Simulation summary

Compound; Symmetry; Method; Remark; Formation energy [eV/atom]
MnFePt4Ni4; P2/m; DFT-LDA; "not the ground state; doubtful: it includes the strain energy of another functional's geometry"; 0.11
CaMg3Se4; Cm; GGA-PBEsol; -; -1.33
ZrFe4Pd; F-43m; GGA-PBEsol; -; -0.22
ordered Hf1.5Ti2.5In; C2; DFT-LDA; doubtful: it includes the strain energy of another functional's geometry; -0.05
WNi3Zn2; P4/mmm; AM05; -; -0.19
Ca2Rh3Co2B4; Fmmm; SevenNet-0 (machine-learned potential); -; -0.55
Hf2TaSe4Te2; P3m1; PET-OMAD-S (machine-learned potential); doubtful: it includes the strain energy of another functional's geometry; -0.97
WMo2Re; P4/mmm; RPA@r2SCAN; -; 0.06
Na2AcScSe4; P2/m; GGA-PBEsol; -; -1.59
Nb3Ru6Mn2Fe; Immm; r2SCAN meta-GGA; -; -0.29
Hf2SnSSe5; P3m1; PET-OMAD-S+D3(BJ) (machine-learned potential); -; -1.05
ordered CaAl0.75Ga0.25AsO; P1; GGA-PBEsol; -; -1.69